We ran DFT (PBEsol) on Al2 Ge1 Mg1 O6 in R3 (remark: without LO-TO splitting) and found that its highest Γ-point phonon frequency is 715 cm-1.

We ran HSEsol on AgHg2AlTe4 in I-42m (at 1.5 GPa) (remark: without LO-TO splitting) and found that its highest Γ-point phonon frequency is 320 cm-1.

We ran DFT (r2SCAN) on Al1 As1 Ga3 N3 in P3m1 (+1.2% [11̄00]/[112̄0] shear strain) (remark: without LO-TO splitting) and found that its highest Γ-point phonon frequency is 648 cm-1.

We ran DFT (PBEsol) on Ni2 Pt1 Zn3 Zr3 in P6̄2m (remark: without LO-TO splitting) and found that its highest Γ-point phonon frequency is 236 cm-1.

When B20 PtAl (uniaxial strain ∥ [111]: +3.6%, transverse dimensions constant) is calculated with MEAM (force field) (remark: without LO-TO splitting), the highest Γ-point phonon frequency is 417 cm-1.

When TaV2MoO6 in R3 (at 2.5 GPa) is calculated with DFT (r2SCAN) (remark: doubtful; without LO-TO splitting), the highest Γ-point phonon frequency is 697 cm-1.

When C1 In2 Ru2 Y1 in P4/mmm is calculated with DFT (PBEsol) (remark: without LO-TO splitting), the highest Γ-point phonon frequency is 418 cm-1.

When Ge4 Ni2 Ti1 Zr1 in P4mm (under 5 GPa) is calculated with MACE-MPA-0 (machine-learned potential) (remark: without LO-TO splitting), the highest Γ-point phonon frequency is 278 cm-1.

We ran DFT (r2SCAN) on Au2 Ge1 Hg1 S2 Te2 in C2 (in the Ag₂HgGeS₂Te₂ lattice) (remark: without LO-TO splitting) and found that its highest Γ-point phonon frequency is 354 cm-1.

We ran DFT (r2SCAN) on Cd3 S4 Se1 Zn2 in R3m (uniaxial strain ∥ [112̄0]: -1.5%) (remark: without LO-TO splitting) and found that its highest Γ-point phonon frequency is 335 cm-1.

When ordered Ta₀.₅Nb₁.₅Ni in Amm2 is calculated with hybrid DFT (HSE06) (remark: without LO-TO splitting), the highest Γ-point phonon frequency is 257 cm-1.

We ran DFT (PBEsol) on NbRuCuAl in F-43m (remark: without LO-TO splitting) and found that its highest Γ-point phonon frequency is 287 cm-1.